Simulation summary

| crystal | case | functional | remark | C_Q(¹⁷O) [MHz] |
|---|---|---|---|---|
| amorphous multicomponent oxide with In, Ga and Zn cations in a mole ratio of 1:2:1 | O atom (bonded to 1 In and 2 Ga; 3.01 Å from the defect) at an O vacancy holding one H (charge +1; as H on metal; the missing O was bonded to 1 In, 1 Ga and 1 Zn; nearest metals Zn at 2.0 Å, Ga at 2.0 Å, In at 2.9 Å, Ga at 3.1 Å and Ga at 3.2 Å) | HSE06 on r²SCAN geometries | such values missed their lab check; a learned potential made the glass | 6.27 |